Calculated properties

Compound	Theory	Remark	Standard deviation over sites of the Fermi level, counted upwards from the conduction band minimum, at which the ion takes two electrons and parts into a neutral O vacancy and a distant ion (charge +1) [eV]
F on O's site in amorphous In-Zn oxide (In:Zn = 1:5)	DFT-HSE06	a learned potential made the glass; not checked against measurements; the sites that gave a value needn't be typical; some of the neutral vacancies are shallow in r2SCAN, and may ionise in a larger cell	0.28